When a single Ir adatom on Ag(111) under 1.5% of biaxial compression is calculated with r2SCAN+rVV10 (remark: functionals disagree on its spin), the distance to the nearest Ag atom (at the easiest hop's saddle) is 2.59 Å, the height above the clean surface's outermost atom (at the easiest hop's saddle) is 1.93 Å, the Bader charge (at the easiest hop's saddle) is -0.25 e and the magnitude of its Hirshfeld spin moment (at the easiest hop's saddle) is 1.62 μB.